| Formula | Symmetry | Method | Near-Fermi-level density of states (DOS, window half-width ≈ 0.2 eV) [states/eV per atom] |
|---|---|---|---|
| orthorhombic Pt2Ir2Mo3W | #25 | PBE | 0.524 |